DFT results

compound  space group  system  method  result
beta-Ga₂O₃  -  substitutional Cd on the Ga site (Cd_Ga), charge +1, spin 1, on the Ga site with 6 O at a mean 2.00 Å, about Cs symmetry, nucleus: Ga with 4 O at 1.82 to 1.89 Å, 3.33 Å from the atom with the most spin  HSE06  ⁶⁹Ga nuclear quadrupole coupling eQV_zz/h 22.0 MHz; asymmetry of the EFG tensor 0.14; N↑ − N↓ in the atom's Voronoi cell -0.002 electrons; Ns↑ − Ns↓ in the atom's PAW sphere -0.002 electrons; spin-up minus spin-down p occupation in the atom's PAW sphere -0.003 electrons; d-projected spin magnetization within the atom's PAW sphere 0.002 electrons
wurtzite GaN  P63mc  Be on Ga's site next to Ca on Ga's site, charge -1, spin 1/2, about C1 symmetry, nucleus: Ga with 4 N at 1.94 to 1.96 Å, 3.25 Å from the atom with the most spin  DD-PBE0 on HSE06 geometries  ⁶⁹Ga nuclear quadrupole coupling eQV_zz/h -8.57 MHz; N↑ − N↓ in the atom's Voronoi cell -0.002 electrons